{"compound": "free mercury atom", "system": "lowest spin-unrestricted state found", "method": "scalar-relativistic r2SCAN", "net number of unpaired spins": 0.00, "highest occupied orbital energy [eV]": -7.01}
{"compound": "isolated neutral Al–Ir atom pair", "system": "lowest electronic state found, spin-unrestricted", "method": "scalar-relativistic ωB97M-V", "remark": "unlike r2SCAN's", "net number of unpaired spins at a separation of 1.6 Å": 0.00}
{"compound": "isolated neutral P–Ag atom pair", "system": "lowest electronic state found, spin-unrestricted", "method": "scalar-relativistic r2SCAN", "net number of unpaired spins at a separation of 0.25 Å": 2, "net number of unpaired spins at a separation of 0.3 Å": 2, "net number of unpaired spins at a separation of 0.35 Å": 0.00, "net number of unpaired spins at a separation of 0.4 Å": 0.00, "net number of unpaired spins at a separation of 0.45 Å": 0.00, "net number of unpaired spins at a separation of 0.5 Å": 0.00}
{"compound": "isolated neutral Ag–La atom pair", "system": "lowest electronic state found, spin-unrestricted", "method": "scalar-relativistic PBE0", "remark": "unlike r2SCAN's", "net number of unpaired spins at a separation of 0.6 Å": 4}